Simulation summary

Within PBEsol, NbNi4Co (space group F-43m) (remark: without LO-TO splitting) is found to have a highest zone-center phonon of 456 cm⁻¹.
Within optPBE-vdW, Hf2OsAl3 (space group P63/mmc) (remark: without LO-TO splitting) is found to have a highest zone-center phonon of 491 cm⁻¹.
C$_{5}$H$_{5}$BrClN (space group Pca2$_{1}$) (at 1.5 GPa) was studied in PET-OMat-S+D3(BJ) (machine-learned potential) (remark: doubtful: it relaxed to a cell whose proportions differ from the given one's by over 8%; without LO-TO splitting), where its highest zone-center phonon equals 3187 cm⁻¹.
WRu$_{2}$Zn (space group P4/mmm) was studied in HSE06 (remark: without LO-TO splitting), where its highest zone-center phonon equals 235 cm⁻¹.
Within PBEsol, AgMnSi (space group P4/nmm) (remark: without LO-TO splitting) is found to have a highest zone-center phonon of 378 cm⁻¹.
YScCTe (space group P6$_{3}$mc) was studied in PBEsol (remark: without LO-TO splitting), where its highest zone-center phonon equals 464 cm⁻¹.
Within MACE-MPA-0 (machine-learned potential), scheelite LuNbO$_{4}$ (remark: without LO-TO splitting) is found to have a highest zone-center phonon of 774 cm⁻¹.
Co$_{2}$O$_{3}$ (space group Ia-3) was studied in MACE-MPA-0 (machine-learned potential) (remark: without LO-TO splitting), where its highest zone-center phonon equals 444 cm⁻¹.
LiRhS$_{2}$ (space group R-3m) was studied in PBEsol (remark: without LO-TO splitting), where its highest zone-center phonon equals 320 cm⁻¹.
BiAt3 (space group R-3) was studied in vdW-DF2 (remark: without LO-TO splitting), where its highest zone-center phonon equals 103 cm⁻¹.
Within MACE-MPA-0 (machine-learned potential), Gd$_{2}$Li$_{2}$In (space group P4/mbm) (remark: without LO-TO splitting) is found to have a highest zone-center phonon of 382 cm⁻¹.
Ru$_{2}$Co$_{3}$Ni (space group Pm) was studied in PET-OMat-S (machine-learned potential) (remark: without LO-TO splitting), where its highest zone-center phonon equals 280 cm⁻¹.
Within MACE-MPA-0+D3(BJ) (machine-learned potential), BaSrCa2P2O (space group I4mm) (remark: without LO-TO splitting) is found to have a highest zone-center phonon of 406 cm⁻¹.
Ta$_{4}$Ni$_{3}$ (space group P6/mmm) was studied in EAM (force field) (remark: without LO-TO splitting), where its highest zone-center phonon equals 337 cm⁻¹.
Within MACE-MPA-0 (machine-learned potential), Sc$_{2}$MnVO$_{6}$ (space group R3) (remark: without LO-TO splitting) is found to have a highest zone-center phonon of 593 cm⁻¹.
In$_{2}$MnZr$_{2}$S$_{6}$ (space group C2/m) was studied in MACE-MPA-0 (machine-learned potential) (remark: without LO-TO splitting), where its highest zone-center phonon equals 298 cm⁻¹.
CI3F3Ge (space group C2/m) was studied in rVV10 (remark: without LO-TO splitting), where its highest zone-center phonon equals 1039 cm⁻¹.
NiPtAgCuAl$_{4}$ (space group Pmm2) was studied in SevenNet-l3i5 (machine-learned potential) (remark: without LO-TO splitting), where its highest zone-center phonon equals 335 cm⁻¹.
WMoO6 (space group R3m) was studied in PET-MAD-S 1.6 (machine-learned potential) (remark: without LO-TO splitting), where its highest zone-center phonon equals 1036 cm⁻¹.
Pt2Pb3 (space group P-3m1) was studied in PET-OMat-S (machine-learned potential) (remark: without LO-TO splitting), where its highest zone-center phonon equals 111 cm⁻¹.
Within PET-MAD-S 1.6 (machine-learned potential), InGa$_{4}$NAs$_{4}$ (space group R3m) (remark: without LO-TO splitting) is found to have a highest zone-center phonon of 576 cm⁻¹.
Within PBEsol, Hg2Zn3S2Te3 (space group R3m) (remark: without LO-TO splitting) is found to have a highest zone-center phonon of 308 cm⁻¹.
Within SevenNet-l3i5 (machine-learned potential), Ni$_{3}$AgSn$_{2}$Sb (space group Cm) (remark: without LO-TO splitting) is found to have a highest zone-center phonon of 232 cm⁻¹.
Within N12, vacancy-ordered double perovskite Cs$_{2}$TeI$_{6}$ (remark: without LO-TO splitting) is found to have a highest zone-center phonon of 153 cm⁻¹.